Calculated properties

AM05 gives ordered Mg0.5Zn0.5O (R3m) (external pressure of 4 GPa) a lowest Γ-point phonon frequency excluding acoustic modes (imaginary reported as negative) of 113.2 cm⁻¹, a relative permittivity εr (electronic contribution, averaged over directions) of 3.747, a long-wavelength refractive index n∞ averaged over polarisation directions of 1.936 and a birefringence (ne − no) of -0.043.
hybrid DFT (HSE06) predicts that delta-TiCu (P4/mmm) has a computed energy gap of 0.00 eV.